DFT results

Measurements on CuI (F-43m) find a = 6.051 Å (marshite, sphalerite type, 299 K, X-ray diffraction). According to r2SCAN0, zinc blende CuI has a lattice constant a of 6.061 Å. When TlBiS2 (R-3m) is measured, a = 4.1, c = 21.9 Å (x-ray diffraction). According to LDA, TlBiS2 (R-3m) has a lattice constant a of 4.052 Å and a lattice constant c of 21.301 Å.